ordered Ga0.5Al0.5P (space group P-4m2), (100)-oriented surface, film thickness 5.8 Å by DFT (PBE) → γ_surf 0.9 J m-2
TiGeO4 (space group Pmn2_1), (100)-oriented surface, film thickness 8.7 Å by LDA+U (remark: doubtful: it includes the strain energy of another functional's geometry) → γ_surf 2.1 J m-2
AlInCu2O4 (space group P-3m1), (10-10)-oriented surface, film thickness 5.3 Å by DFT-LDA (remark: doubtful: it includes the strain energy of another functional's geometry) → γ_surf 0.8 J m-2
hcp Ag, (0001)-oriented surface, film thickness 7.3 Å by EAM (force field) → γ_surf 0.9 J m-2; vs expt.: Ag (Fm-3m): mean surface energy = 1.14 J/m² (crystal-vapor)
LaLuO3 (space group P21/m), (010) surface, 7.5 Å film by MACE-MPA-0 (machine-learned potential) → γ_surf 1.0 J m-2
ordered Sc0.6In0.4N (space group C2/m), (100)-oriented surface, film thickness 4.7 Å by PET-MAD-S 1.6 (machine-learned potential) → γ_surf 3.1 J m-2
GaHf2Si (space group Pmn2_1), (100)-oriented surface, film thickness 3.7 Å by DFT (PBE) (remark: doubtful: it includes the strain energy of another functional's geometry) → γ_surf 1.9 J m-2
orthorhombic NiGe, (100)-oriented surface, film thickness 7.9 Å by PET-OMat-S (machine-learned potential) → γ_surf 1.6 J m-2
rock-salt AgCl (space group Fm-3m), (001) surface, 5.4 Å film by r2SCAN+rVV10 (remark: doubtful: it includes the strain energy of another functional's geometry) → γ_surf 0.3 J m-2
VTiO4 (space group Pmn2_1), (100)-oriented surface, film thickness 7.4 Å by PBEsol+U (remark: doubtful: it includes the strain energy of another functional's geometry) → γ_surf 0.6 J m-2
Y2Pd2Pb (space group P4/mbm), (100) surface, 7.7 Å film by DFT (PBEsol) → γ_surf 1.3 J m-2
In5N2P3 (space group R3m), (11-20)-oriented surface, film thickness 7.8 Å by DFT (PBEsol) → γ_surf 0.5 J m-2
IrRu (space group P-6m2), (11-20)-oriented surface, film thickness 5.4 Å by PW91 (remark: doubtful: it includes the strain energy of another functional's geometry) → γ_surf 3.5 J m-2
ordered Ge0.5Si0.5O2 (space group Cmmm), (010)-oriented surface, film thickness 15.3 Å by PET-MAD-S 1.6 (machine-learned potential) → γ_surf 1.3 J m-2
Al, (111)-oriented surface, film thickness 13.8 Å by WC (remark: doubtful: it includes the strain energy of another functional's geometry) → γ_surf 0.9 J m-2; vs expt.: Al (Fm-3m): mean surface energy = 1.08 J/m² (solid at melting point)
MgZn3O4 (space group P3m1), (11-20) surface, 4.9 Å film by DFT (PBEsol) → γ_surf 1.2 J m-2
Al2RuN3 (space group Pmmn), (010)-oriented surface, film thickness 4.2 Å by DFT-LDA (remark: doubtful: it includes the strain energy of another functional's geometry) → γ_surf 1.6 J m-2
Au2Sc (space group I4/mmm), (100)-oriented surface, film thickness 8.8 Å by MACE-MPA-0 (machine-learned potential) → γ_surf 1.4 J m-2
HfSnO4 (space group P21/c), (001) surface, 8.1 Å film by DFT (PBEsol) (remark: doubtful: it includes the strain energy of another functional's geometry) → γ_surf 1.5 J m-2
InAu3 (space group I4/mmm), (100)-oriented surface, film thickness 6.2 Å by DFT (PBE) (remark: doubtful: it includes the strain energy of another functional's geometry) → γ_surf 0.7 J m-2
AlY2ScO6 (space group P-6m2), (11-20)-oriented surface, film thickness 5.3 Å by DFT (PBE) → γ_surf 1.1 J m-2
NiPt (space group R-3m), (10-10) surface, 3.8 Å film by DFT (PBEsol) (remark: doubtful: it includes the strain energy of another functional's geometry) → γ_surf 2.5 J m-2
IrTaSi (space group Pnma), (010)-oriented surface, film thickness 7.6 Å by optB88-vdW (remark: doubtful: it includes the strain energy of another functional's geometry) → γ_surf 3.0 J m-2
ThS (space group Fm-3m), (110)-oriented surface, film thickness 8.0 Å by DFT (PBEsol) → γ_surf 1.5 J m-2